Calculated properties

GeRuSe(011) surface (Pmn21, no. 31)
functional: r2SCAN+rVV10
remark: may be polar
E_surf: 1.58 J m⁻²

Hf2Zr2Os2PdPtSb4(100) surface (C2, no. 5)
functional: r2SCAN meta-GGA
E_surf: 2.02 J m⁻²

TlHg3Cd3GeAs3S12(02-21) surface (R3, no. 146)
functional: r2SCAN+rVV10
E_surf: 0.47 J m⁻²

Ir4Ge3Sb6Te3(10-11) surface (R-3, no. 148)
functional: r2SCAN meta-GGA
E_surf: 0.90 J m⁻²

Zr2TiO6(10-2) surface (P21/c, no. 14)
functional: r2SCAN meta-GGA
E_surf: 1.22 J m⁻²

orthorhombic perovskite SmScO3(001) surface
functional: r2SCAN meta-GGA
E_surf: 1.52 J m⁻²

Rb2K4O (P-6m2), (21-30) surface
functional: r2SCAN meta-GGA
E_surf: 0.08 J m⁻²

Zr3O2 (R-3c), (10-10) surface
functional: r2SCAN meta-GGA
E_surf: 1.87 J m⁻²